Compound & Theory & Remark & Grain boundary energy [J/m²] \\
\hline
Σ7 (0001) twist grain boundary in hcp Hf & DFT-PBEsol & the same calculation in r2SCAN missed its lab check & 0.420 \\